DFT results

| Formula | Space group | Functional | Result |
|---|---|---|---|
| B2 ScCd | #221 | DFT-r2SCAN | minimum Sc–Cd interatomic distance 3.05 angstrom |
| Na3LiRu2O6 | #12 | DFT-r2SCAN | minimum Ru–O interatomic distance 1.99 angstrom; minimum Li–O interatomic distance 2.15 angstrom; minimum Na–O interatomic distance 2.29 angstrom |
| SrFeSn3 | #107 | DFT-r2SCAN | minimum Fe–Sn interatomic distance 2.52 angstrom; minimum Sr–Sn interatomic distance 3.49 angstrom |
| Ti4SnC2Bi | #187 | DFT-r2SCAN | minimum Ti–C interatomic distance 2.14 angstrom; minimum Ti–Sn interatomic distance 2.97 angstrom; minimum Ti–Bi interatomic distance 3.03 angstrom |
| Ti4Ta2Nb2Mo | #2 | DFT-r2SCAN | minimum Ti–Mo interatomic distance 2.63 angstrom; minimum Ta–Mo interatomic distance 2.72 angstrom; minimum Ta–Nb interatomic distance 2.78 angstrom |
| YCu2Ge | #63 | DFT-r2SCAN | first-neighbor distance r(Cu–Cu) 2.45 angstrom; minimum Cu–Ge interatomic distance 2.54 angstrom; minimum Y–Cu interatomic distance 2.91 angstrom |
| C7H4IN | #14 | r²SCAN+rVV10 | minimum C–H interatomic distance 1.08 angstrom; minimum C–N interatomic distance 1.16 angstrom; first-neighbor distance r(C–C) 1.38 angstrom; minimum C–I interatomic distance 2.10 angstrom |
| zinc tetracyanonickelate (ZnNi(CN)4) | #132 | DFT-r2SCAN | minimum C–N interatomic distance 1.16 angstrom; minimum Ni–C interatomic distance 1.83 angstrom; minimum Zn–N interatomic distance 1.95 angstrom |
| LaCu2Sn | P63/mmc | DFT-r2SCAN | minimum Cu–Sn interatomic distance 2.71 angstrom; minimum La–Cu interatomic distance 3.05 angstrom |
| La3Ag2 | I4/mmm | DFT-r2SCAN | minimum La–Ag interatomic distance 3.27 angstrom |
| LaRu2As2 | #129 | DFT-r2SCAN | minimum Ru–As interatomic distance 2.46 angstrom; minimum La–As interatomic distance 3.21 angstrom |
| CaCd5Cl12 | #12 | r²SCAN+rVV10 | minimum Cd–Cl interatomic distance 2.64 angstrom; minimum Ca–Cl interatomic distance 2.73 angstrom |
| Rb2NiSnBr6 | Fm-3m | r²SCAN+U+rVV10 | minimum Ni–Br interatomic distance 2.55 angstrom; minimum Sn–Br interatomic distance 2.87 angstrom; minimum Rb–Br interatomic distance 3.84 angstrom |
| Na3BeAlSi2O8 | #18 | DFT-r2SCAN | minimum Si–O interatomic distance 1.61 angstrom; minimum Be–O interatomic distance 1.62 angstrom; minimum Al–O interatomic distance 1.75 angstrom; minimum Na–O interatomic distance 2.28 angstrom |
| Mg4Co7P6 | #229 | DFT-r2SCAN | minimum Co–P interatomic distance 2.27 angstrom; minimum Mg–Co interatomic distance 2.62 angstrom |
| Tl8SnO6 | #148 | r²SCAN+rVV10 | minimum Sn–O interatomic distance 2.10 angstrom; minimum Tl–O interatomic distance 2.33 angstrom |
| Ge2ClF4 | #1 | DFT-r2SCAN | minimum Ge–F interatomic distance 1.76 angstrom; minimum Ge–Cl interatomic distance 2.30 angstrom |
| Sc7Al3 | #71 | DFT-r2SCAN | minimum Sc–Al interatomic distance 2.80 angstrom; first-neighbor distance r(Sc–Sc) 3.06 angstrom |
| SrGe2F6 | #15 | DFT-r2SCAN | minimum Ge–F interatomic distance 1.85 angstrom; minimum Sr–F interatomic distance 2.47 angstrom |
| RbCdPdBr6 | C2 | r²SCAN+rVV10 | minimum Pd–Br interatomic distance 2.48 angstrom; minimum Cd–Br interatomic distance 2.69 angstrom; minimum Rb–Br interatomic distance 3.35 angstrom |
| Dion–Jacobson CsLaTa2O7 | - | DFT-r2SCAN | minimum Ta–O interatomic distance 1.78 angstrom; minimum La–O interatomic distance 2.69 angstrom; minimum Cs–O interatomic distance 3.21 angstrom |
| Y6ScIn2 | #12 | DFT-r2SCAN | minimum Sc–In interatomic distance 3.00 angstrom; minimum Y–In interatomic distance 3.26 angstrom |
| ScAu | #63 | DFT-r2SCAN | minimum Sc–Au interatomic distance 2.82 angstrom |
| Ti2Pd4Pt | C2/m | DFT-r2SCAN | minimum Ti–Pd interatomic distance 2.69 angstrom; minimum Ti–Pt interatomic distance 2.69 angstrom; first-neighbor distance r(Pd–Pd) 2.71 angstrom |
| OsO3F2 | P21/c | r²SCAN+rVV10 | minimum Os–O interatomic distance 1.68 angstrom; minimum Os–F interatomic distance 1.89 angstrom |
| Mn5Co6Al | #65 | DFT-r2SCAN | minimum Mn–Co interatomic distance 2.44 angstrom; minimum Co–Al interatomic distance 2.48 angstrom |
| LuGe2 | Cmcm | DFT-r2SCAN | first-neighbor distance r(Ge–Ge) 2.53 angstrom; minimum Lu–Ge interatomic distance 2.88 angstrom |
| Cu6TaO8 | #97 | DFT-r2SCAN | minimum Cu–O interatomic distance 1.93 angstrom; minimum Ta–O interatomic distance 2.13 angstrom |
| BaLaON | #160 | DFT-r2SCAN | minimum La–N interatomic distance 2.50 angstrom; minimum La–O interatomic distance 2.71 angstrom; minimum Ba–O interatomic distance 2.73 angstrom |
| Mg6IrCu5 | #65 | DFT-r2SCAN | minimum Mg–Cu interatomic distance 2.66 angstrom; minimum Mg–Ir interatomic distance 2.68 angstrom |
| Rb2PoBr6 | I4/m | r²SCAN+rVV10 | minimum Po–Br interatomic distance 2.76 angstrom; minimum Rb–Br interatomic distance 3.55 angstrom |
| Sc5Se7 | #12 | DFT-r2SCAN | minimum Sc–Se interatomic distance 2.64 angstrom |